DFT results

Q: What does transition-state theory on r2SCAN+rVV10 give for the reaction C (second layer) + Si (top layer) → C (top layer) + Si (second layer) (direct exchange between the top two layers; the two bonded atoms swap places directly, with no adatom or vacancy to help) on Si(001)-(2×1):H at an in-plane strain of −1.5% (surface cell area 2.29 nm²) (remark: not checked against measurements; a spin crossing wasn't calculated; a structure isn't fully relaxed; its electronic state is in doubt)?
A: The base-10 logarithm of the barrier-crossing rate constant in s⁻¹ at 400 °C is -10.0, the base-10 logarithm of the barrier-crossing rate constant in s⁻¹ at 600 °C is -4.6, the base-10 logarithm of the barrier-crossing rate constant in s⁻¹ at 800 °C is -1.2 and the base-10 logarithm of the barrier-crossing rate constant in s⁻¹ at 1000 °C is 1.2.

Task: estimate the transition-state theory on r2SCAN+rVV10 result for the reaction Br* + H* → HBr(g) (recombinative desorption) at neighbouring atoms of two dimers in one row (Si-Br and Si-H) on otherwise H-covered Si(001)-2×1 (2.36 nm² cell) (remark: this method missed its lab check on barriers; the products lie above the transition state).
Answer: base-10 logarithm of the barrier-crossing rate constant in s⁻¹ at 400 °C -7.2, base-10 logarithm of the barrier-crossing rate constant in s⁻¹ at 600 °C -2.3, base-10 logarithm of the barrier-crossing rate constant in s⁻¹ at 800 °C 0.7 and base-10 logarithm of the barrier-crossing rate constant in s⁻¹ at 1000 °C 2.8

Task: estimate the transition-state theory on rev-vdW-DF2//r2SCAN+rVV10 result for the ligand transfer F* + Hhfac → hfac* + HF, which hands hfac to the added Hf atom (originally bonded to 6 F) on HfF4(100) with one added HfF4 unit (1.52 nm² cell) (remark: r2SCAN+rVV10 missed its lab check on barriers; a lower path may exist; the products lie above the transition state).
Answer: log10 of the rate constant (s⁻¹) from the adsorbed state at 150 °C 2.7, log10 of the rate constant (s⁻¹) from the adsorbed state at 250 °C 4.7 and log10 of the rate constant (s⁻¹) from the adsorbed state at 350 °C 6.0

Q: What does transition-state theory on HSE06-D3(BJ)//r2SCAN+rVV10 give for the reaction CH3* + H* → CH4(g) (recombinative desorption) at two bonded surface atoms (Sc-CH3 and N-H) on otherwise bare GaN(10-10) (surface cell area 1.32 nm²) (remark: r2SCAN+rVV10 missed its lab check on barriers)?
A: The base-10 logarithm of the barrier-crossing rate constant in s⁻¹ at 700 °C is 7.1, the base-10 logarithm of the barrier-crossing rate constant in s⁻¹ at 900 °C is 7.9 and the base-10 logarithm of the barrier-crossing rate constant in s⁻¹ at 1100 °C is 8.6.

Task: estimate the transition-state theory on RPBE//r2SCAN+rVV10 result for the reaction Br* + H* → HBr(g) (recombinative desorption) at the two atoms of one dimer (Ge-Br and Ge-H) on otherwise H-saturated Ge(001)(2×1) (surface cell area 2.56 nm²) (remark: r2SCAN+rVV10 missed its lab check on barriers; the products lie above the transition state; the saddle may be that of another motion).
Answer: base-10 logarithm of the barrier-crossing rate constant in s⁻¹ at 300 °C 0.3, base-10 logarithm of the barrier-crossing rate constant in s⁻¹ at 400 °C 2.4 and base-10 logarithm of the barrier-crossing rate constant in s⁻¹ at 500 °C 4.0

Q: What does transition-state theory on HSE06-D3(BJ)//r2SCAN+rVV10 give for the reaction NH3(g) → NH2* + H* (dissociative adsorption; NH2 goes to the Ga atom and H to the N atom) at two bonded surface atoms (bare Ga and bare N) on clean (10-10)-oriented In0.25Ga0.75N surface (surface cell area 1.39 nm²) (remark: r2SCAN+rVV10 missed its lab check on barriers; one random arrangement of the alloy)?
A: The log10 of the rate constant in s⁻¹ from the adsorbed state at 700 °C is 9.4, the log10 of the rate constant in s⁻¹ from the adsorbed state at 900 °C is 10.1 and the log10 of the rate constant in s⁻¹ from the adsorbed state at 1100 °C is 10.6.

Q: What does transition-state theory on rev-vdW-DF2//r2SCAN+rVV10 give for the reaction O-H* + Hf(MeCp)2Me(OMe) → O-Hf(MeCp)2(OMe)* + CH4 (first ligand exchange) on hydroxylated (0001) surface of α-Al2O3 with a bridging OH density of 15.3 nm⁻² (surface cell area 1.37 nm²) (remark: r2SCAN+rVV10 missed its lab check on barriers)?
A: The log10 of the rate constant in s⁻¹ from the adsorbed state at 100 °C is -9.4, the log10 of the rate constant in s⁻¹ from the adsorbed state at 200 °C is -4.6, the log10 of the rate constant in s⁻¹ from the adsorbed state at 300 °C is -1.5 and the log10 of the rate constant in s⁻¹ from the adsorbed state at 400 °C is 0.6.

Q: What does transition-state theory on rev-vdW-DF2//r2SCAN+rVV10 give for the reaction N-AlMe(OiPr)* + H → N-Al(OiPr)(CH2)* + H2 (hydrogen abstraction by a radical; following N-H* + AlMe2(OiPr) → N-AlMe(OiPr)* + CH4; the grafted Al is bonded to one N and one NH2 of the surface) on AlN(10-10), with one NH2 on each top Al and one H on each top N (0.93 nm² cell) (remark: not checked against measurements)?
A: The log10 of the rate constant in s⁻¹ from the adsorbed state at 100 °C is 10.5, the log10 of the rate constant in s⁻¹ from the adsorbed state at 200 °C is 11.1, the log10 of the rate constant in s⁻¹ from the adsorbed state at 300 °C is 11.5 and the log10 of the rate constant in s⁻¹ from the adsorbed state at 400 °C is 11.8.